At the PET-OMat-S (machine-learned potential) level, a neutral tantalum antisite on the molybdenum site in TaMoS₄ (No. 187) (relative to the pure elements, supercell of 24 atoms) (remark: doubtful: it includes the strain energy of another functional's geometry) shows a formation energy of -0.57 eV.
At the GGA-PBE level, a neutral lithium interstitial defect in ordered Sn₀.₁₂₅Si₀.₃₇₅Ge₀.₅ (No. 1) (relative to the pure elements, supercell of 32 atoms) (remark: doubtful) shows a formation energy of 0.05 eV.